With PBEsol on r2SCAN geometries, we obtain for Sc impurity in Nb (Im-3m, #229) (remark: the same calculation in r2SCAN missed its lab check on differences between solutes) an equilibrium activation energy for diffusion by the vacancy mechanism, relative to its most stable site of 3.03 eV.
Calculations on Si on Hf's site next to Ta on Hf's site in monoclinic HfO2 (P21/c) (in its lowest form at each charge) with DFT-HSE06 (remark: the supercell may bias an open shell's anisotropy; its two charges lie on unlike sites or axes; a charge isn't stable at this strain; not checked against measurements) yield a CTL (+1/0) referenced to the valence band edge, +2% in-plane biaxial strain on (001) of 4.641 eV.
With r2SCAN+rVV10, we obtain for an O atom (bonded to C; one of 3 alike) of intact adsorbed Cr(CO)6 on bare Ru(0001) (coverage 0.99 per nm²) (remark: at best metastable, as a reacted form is lower) an interatomic distance between bonded O and C atoms of 1.14 Å and a Δz above the uppermost heavy atom of the adsorbate-free surface of 4.3 Å.
Calculations on the second intermediate in the aqueous cleavage of the Si-Si bond of Si(SiH3)2(OH)-SiH3 (a cluster model of silicon) by NH3 (3 further explicit waters, etchant at 1 mol/L, associative path; at this point: with the bond broken and a new group on the center) with ωB97M-V/SMD//B3LYP-D4 yield a Wiberg bond index of the Si–Si bond to the leaving group of 0.03, an intrinsic atomic orbital (IAO) charge on the Si center of 0.95 e, an intrinsic atomic orbital (IAO) charge of the departing silicon of -0.22 e and a Si–N Wiberg index for the newly created bond of 0.60.
With ωB97M-V without VV10//ωB97X-D3(BJ), we obtain for gaseous GaMe3(py) (name: trimethyl(pyridine)gallium) (remark: not checked against measurements) an isotropic static electronic polarizability of 19.9 Å^3.
Calculations on a N atom occupying an O lattice site (N_O) in anatase TiO2 (total magnetic moment 0 μB for q = +5 and 1 μB for q = +4) with DFT-HSE06 (remark: it has rearranged away from the named sites; one charge is never the lowest (negative U); such energies were too low in their lab check) yield an E_opt (vertical), electron photoionization to the conduction band from charge +4 of 2.92 eV.
Calculations on the reaction Si-O + NH3 → Si-NH2 + H-O of one molecule with one Si-O bond in amorphous ZrSiO4 (at one 1.64 Å bond picked for a low transition state, with the attacked Si bonded to 4 O, and the leaving O to 1 Si and 2 Zr at angles of 100° and 137° to the bond, at the transition state) with r2SCAN+rVV10 (remark: a learned potential made the glass; other bonds change too) yield a magnitude of the imaginary frequency with all other glass atoms fixed of 471 cm-1, a distance of the departing oxygen atom from the attacked silicon atom of 2.84 Å, an interatomic distance from the attacked Si center to the N of the reacting molecule of 1.79 Å, a N(molecule)–H(transferred) distance of 1.22 Å and a distance of the transferred hydrogen atom from the leaving oxygen atom of 1.28 Å.
Calculations on diffusion of the Mo vacancy along the coincidence interface of tetragonal MoSi2(110) with Ti(0001) (surface cell ratio 4:9, misorientation 0.1°, Ti strain ε1 = 2.8%, ε2 = 2.5%) with RPBE (remark: the same calculation in r2SCAN missed its lab check; an idealized interface; metastable, as the host can rebuild around the defect) yield an E_segr vs the same defect in bulk MoSi2 (<0 = bound) of -2.25 eV.
With ωB97M-V//ωB97X-D3(BJ), we obtain for gaseous LaCpH (name: (cyclopentadienyl)hydridolanthanum) (remark: not checked against measurements) an EA_ad of 0.56 eV.
With harmonic transition-state theory on r2SCAN+rVV10//rev-vdW-DF2, we obtain for the reaction Al(C2H5)2(EtCp)* → Al(C2H5)2* + (EtCp)* on Al/Co-terminated CoAl(110) (remark: the same calculation in rev-vdW-DF2 missed its lab check on barriers; an adsorbate's ring lies on the surface, and has nearly left its metal; the energy of spin polarization is rev-vdW-DF2's; the slab's lower magnetic state isn't used) a log10(k_f/s⁻¹) at 200 °C of 7.3, a log10(k_f/s⁻¹) at 300 °C of 8.6 and a log10(k_f/s⁻¹) at 400 °C of 9.5.
Calculations on Be on Al's site next to a vacancy of Al in wurtzite AlN (P63mc) (charge -1, spin 3/2, about Cs symmetry, nucleus: Al with 4 N at 1.87 to 1.91 Å, 1.87 Å from the atom with the most spin, mean of 2 alike) with DFT-HSE06 (remark: a state with opposed spins is lower; the ground state is unsure) yield a site spin magnetisation (Voronoi-cell integration) of 0.001 electrons, a spin-up minus spin-down s occupation in the atom's PAW sphere of -0.003 electrons, an integrated p spin density inside the atomic PAW sphere of -0.005 electrons and an integrated d spin density inside the atomic PAW sphere of 0.004 electrons.
With DFT-PBEsol, we obtain for orthorhombic Pca2_1 Hf0.5Zr0.5O2 with Al and Sc on 3.12% and 3.12% of the cation sites and compensating V_O on 1.56% of the O sites (unstressed, a single quasi-random Hf15Zr15AlScO63 supercell, uniform P reversal in which polar and spacer layers trade places) (remark: not checked against measurements; another path to the same state is lower) a polarization reversal barrier of 85.3 meV per formula unit.
Calculations on a Ni atom occupying a B lattice site (Ni_B) in BN (F-43m, #216) (charge +1, spin 1, about Cs symmetry, nucleus: B with 4 N at 1.55 to 1.56 Å, 2.63 Å from the atom with the most spin, mean of 3 alike) with DFT-HSE06 (remark: in a test radical the isotropic part was over 25% off the all-electron value) yield a smallest-magnitude principal value of the ¹¹B hyperfine tensor of 2.57 MHz, an intermediate-magnitude principal value of the ¹¹B hyperfine tensor of 2.75 MHz, a largest-magnitude principal value of A(¹¹B) of 5.56 MHz and a core polarisation term of the ¹¹B isotropic HFCC of -0.20 MHz.
Calculations on oxygen vacancy in amorphous indium–aluminum oxide (In:Al atomic ratio 2:1) (averaged over sites, Fermi level at E_C, chemical potential from ½O2) with DFT-HSE06 (remark: a learned potential made the glass; not checked against measurements) yield a formation energy in charge state +2 of 3.11 eV.
With DFT-r2SCAN, we obtain for the substitutional-interstitial Mn-H pair (Mn on the Mo site) in Mo (Im-3m, #229) (separated by 1.75 Å, 2 host atoms adjacent to both, 3 Mo around H, 108-site supercell) a shortest H-Mo interatomic distance of 1.87 Å.
With harmonic transition-state theory on rev-vdW-DF2, we obtain for SiF2CH3(ads) → SiFCH3(ads) + F(ads) on CoSi2(110) with mixed Co/Si termination (remark: this method missed its lab check on barriers) a log10(k_f/s⁻¹) at 200 °C of 8.4, a log10(k_f/s⁻¹) at 300 °C of 9.2, a log10(k_f/s⁻¹) at 400 °C of 9.8 and a log10(k_rev/s⁻¹) at 300 °C, per site at unit coverages of 11.2.
Calculations on an O atom (bonded to 1 In, 1 Ga and 1 Zn; 2.66 Å from the defect) at an O vacancy (charge 0; the missing O was bonded to 2 In, 1 Ga and 1 Zn; nearest metals In at 1.7 Å, In at 1.9 Å, Zn at 2.6 Å, Ga at 3.2 Å and Ga at 3.3 Å) in amorphous In-Ga-Zn oxide (In:Ga:Zn = 5:1:3) with LAK on r2SCAN geometries (remark: such values missed their lab check; a learned potential made the glass) yield an oxygen-17 quadrupolar coupling C_Q of 4.74 MHz.
With PBEsol ΔSCF on r2SCAN geometries, we obtain for a N atom occupying an O lattice site next to a Ge atom occupying a La lattice site (N_O–Ge_La) in A-La2O3 (charge +2, on the O site with 4 La at 2.37 to 2.45 Å, atom: O with 1 N at 1.52 Å and 5 La at 2.65 to 2.90 Å, 1.5 Å from the defect) (remark: such values missed their lab check) an O 1s core-level shift relative to the same site in the perfect crystal of 2.45 eV and an O 1s BE shift referenced to the mean over O sites in the pristine host of 2.18 eV.
Calculations on an O vacancy with 2 N in place of 2 O beside it (charge 0; 0.6 Å into the amorphous InGaZnO4 from the interface; nearest its centre are In at 1.5 Å, N at 1.8 Å and N at 1.8 Å) in a stack of bilayer of a-Al2O3 on top of a-InGaZnO4 with PBEsol on HSE06 geometries (remark: atoms' shifts narrowly missed their lab check; one small model of the interface; includes a wider rearrangement of the stack) yield a defect-induced initial-state In 3d CLS of a single atom at 1.5 Å from the centre of the defect of 0.11 eV, a defect-induced initial-state Al 2p CLS of a single atom at 2.3 Å from the centre of the defect of 0.17 eV, a defect-induced initial-state O 1s CLS of a single atom at 2.5 Å from the centre of the defect of 0.30 eV, a defect-induced initial-state In 3d CLS of a single atom at 2.5 Å from the centre of the defect of 0.13 eV, a defect-induced initial-state Ga 2p CLS of a single atom at 2.7 Å from the centre of the defect of 1.18 eV and a defect-induced initial-state O 1s CLS of a single atom at 2.8 Å from the centre of the defect of 0.76 eV.
With DFT-HSE06, we obtain for Mg on Al's site in rhombohedral LaAlO3 (R-3c) (net spin 1 μB at charge 0 and 0 μB at charge -1) (remark: such barriers missed their lab check, and real ones can be far lower) a classical e⁻ capture barrier (CCD curve crossing, q_initial = 0) of 1.72 eV.
Calculations on an ordered monolayer of the carboxylic acid C12H24O3 (R-COOH → RCOO* + ½ H2, R = 11-hydroxyundecyl) on bare Ni(111) with BEEF-vdW on rev-vdW-DF2 geometries (remark: this kind of calculation missed its lab check) yield a surface coverage that minimizes the energy per molecule (out of 3.85, 4.81 and 5.5) of 3.85 molecules/nm².
With DFT-PBEsol, we obtain for V_Sb in GaSb (charge state +1) (remark: from a small supercell, whose images affect the defect strongly; a lower structure may have been missed; this charge state may not be the stable one) a distance from the vacancy to the nearest Ga atom of 2.07 Å, a separation between the vacant lattice site and the 2nd closest neighboring gallium atom of 2.08 Å and a vacancy–Ga distance (3rd to 4th nearest Ga atoms) of 3.15 Å.
Calculations on Ir in an interstitial position (Ir_i) in GaAs (charge +2, spin 1/2, about Cs symmetry, nucleus: As with 1 Ir at 2.42 Å and 3 Ga at 2.47 to 2.51 Å, 2.42 Å from the atom with the most spin, mean of 2 alike) with PBEsol on HSE06 geometries yield a C_Q(⁷⁵As) of 43.7 MHz and a site spin magnetisation (Voronoi-cell integration) of 0.048 electrons.
Calculations on a free-standing 1.09 nm diameter [110] nanowire of Ru2Al3 (I4/mmm) (30 atoms per repeat, as Al18Ru12, 300 K, current along the wire) with RPBE on rescaled r2SCAN geometries (remark: not checked against measurements; functionals differ widely on its moments; its moments gain little, and may vanish with more k-points) yield a ballistic quantum conductance at ΔE_F = -0.2 eV of 4.65 G₀, a ballistic quantum conductance at ΔE_F = -0.1 eV of 4.06 G₀, a ballistic quantum conductance at ΔE_F = +0.1 eV of 4.64 G₀ and a ballistic quantum conductance at ΔE_F = +0.2 eV of 5.71 G₀.